First-principles data

Formula, Symmetry, System, Functional, Remark, log₁₀ cv for 50% Cl trapping at 100 °C (cv in vacancies per host atom), log₁₀ cv for 50% Cl trapping at 400 °C (cv in vacancies per host atom), log₁₀ cv for 50% Cl trapping at 800 °C (cv in vacancies per host atom)
RuO2, "P4_2/mnm, no. 136", chlorine trapped by the oxygen vacancy, PBEsol on rescaled r2SCAN geometries, "not checked against measurements; run without spin, though r2SCAN would give the crystal moments", -83.1, -46.0, -28.8
Ni2Si, Pnma, Cl trapped at a vacancy of Si, PBEsol on rescaled r2SCAN geometries, "not checked against measurements; the small cell strains the interstitial, raising its energy", -60.1, -33.7, -21.5
IrSi, "Pnma, no. 62", chlorine trapped by the iridium vacancy, r2SCAN+rVV10 on rescaled r2SCAN geometries, "not checked against measurements; the small cell strains the interstitial, raising its energy", -47.0, -26.1, -16.4
AlTa2C, "P6_3/mmc, no. 194", chlorine trapped by the tantalum vacancy, r2SCAN+rVV10 on rescaled r2SCAN geometries, not checked against measurements, -23.3, -13.3, -8.7
Ti2CN, "I4_1/amd, no. 141", chlorine trapped by the nitrogen vacancy, DFT-r2SCAN, "not checked against measurements; the lowest interstitial has a host atom off its site, which may take a high barrier to reach; in the undisturbed crystal it would dissolve less, bind to vacancies much more strongly and perhaps move faster; the small cell strains the interstitial, raising its energy", -83.1, -45.8, -28.5